Al(N(CH3)2)3 adsorbed on Al-terminated θ-CuAl2(001) by RPBE//rev-vdW-DF2 (remark: the same calculation in rev-vdW-DF2 missed its lab check on binding energies) → harmonic free energy of adsorption at 10 Pa (200 °C) 0.45 eV, harmonic free energy of adsorption at 10 Pa (300 °C) 0.76 eV, harmonic free energy of adsorption at 10 Pa (400 °C) 1.06 eV
Al(CH3CH(CH2)CH3)2(CH2CHCH2) adsorbed on Al/Co-terminated CoAl(110) by r2SCAN+rVV10//rev-vdW-DF2 (remark: the same calculation in rev-vdW-DF2 missed its lab check on binding energies; a bond is so stretched that an adsorbate may be little more than its pieces; the program warned about an electronic state; some starts fell apart, so it may be short-lived; the slab's lower magnetic state isn't used) → harmonic free energy of adsorption at 10 Pa (200 °C) -1.99 eV, harmonic free energy of adsorption at 10 Pa (300 °C) -1.68 eV, harmonic free energy of adsorption at 10 Pa (400 °C) -1.37 eV
Al(CH3)2Cl on the (110) surface of tungsten by RPBE//rev-vdW-DF2 (remark: the same calculation in rev-vdW-DF2 missed its lab check on binding energies; some starts fell apart, so it may be short-lived) → harmonic free energy of adsorption at 10 Pa (200 °C) 0.37 eV, harmonic free energy of adsorption at 10 Pa (300 °C) 0.65 eV, harmonic free energy of adsorption at 10 Pa (400 °C) 0.92 eV
N(CH3)3 adsorbate on Al-terminated γ-TiAl (110) by rev-vdW-DF2 (remark: this method missed its lab check on binding energies) → harmonic free energy of adsorption at 10 Pa (200 °C) 0.22 eV, harmonic free energy of adsorption at 10 Pa (300 °C) 0.47 eV, harmonic free energy of adsorption at 10 Pa (400 °C) 0.72 eV